DFT results

SnF3 in #225, start: r²SCAN by G0W0 from r²SCAN => least direct gap by G0W0 from r2SCAN 6.51 eV, excess of the least direct gap over the band gap by G0W0 from r2SCAN 0.57 eV
SrBrO2(ClO2) in #8 by G0W0 from r²SCAN => least direct gap by G0W0 from r2SCAN 4.65 eV, excess of the least direct gap over the band gap by G0W0 from r2SCAN 0.08 eV
Sc3SbO6 in #147 by G0W0 from r²SCAN => least direct gap by G0W0 from r2SCAN 5.66 eV, excess of the least direct gap over the band gap by G0W0 from r2SCAN 0.46 eV
cubic BaSnO3 by G0W0 from r²SCAN => least direct gap by G0W0 from r2SCAN 3.43 eV, excess of the least direct gap over the band gap by G0W0 from r2SCAN 0.46 eV [measured: smallest direct gap 3.5 eV (single crystal, onset of direct absorption, approximate, ellipsometry)]